{"compound": "a single Al adatom on Rh(111) under 3% of biaxial compression", "method": "RPBE", "remark": "not checked against measurements", "hopping diffusion barrier in the easiest direction [eV]": 0.148}
{"compound": "bilayer of GaSe-type Ga2SSe (S-Ga-Ga-Se from the bottom) on SnS2 in AbC BccB stacking", "system": "anion positions in capital letters, lowest plane first, strained to remove the lattice mismatch", "method": "optB86b-vdW", "remark": "not checked against measurements", "electrostatic potential step (vacuum above minus below) [mV]": 317.8, "interlayer shear mode of rigid layers [cm-1]": 16.4, "interlayer breathing mode of rigid layers [cm-1]": 30.8}
{"compound": "crystalline Si3Ge (P-4m2) with 3.8×10²⁰ cm⁻³ of As impurities at 1.04% Si-site occupancy", "system": "ordered alloy host, neutral periodic dopants, site surrounded by 2 Si and 2 Ge, undoped r2SCAN lattice kept, Wyckoff site symmetry mm2, no SOC", "method": "TASK on r2SCAN geometries", "remark": "the same calculation in HSE06 missed its lab check; another form is close in energy, and other methods may prefer it", "calculated change in the band gap (undoped host with as many electrons in jellium) [eV]": -0.014}
{"compound": "the reaction Al(C2H5)(Cp)* → Al(Cp)* + C2H5* on Al-terminated D023-ZrAl3(110)", "method": "r2SCAN+rVV10//rev-vdW-DF2", "remark": "this method puts whole depositions too far uphill", "reaction energy (each species adsorbed separately) [eV]": -0.15}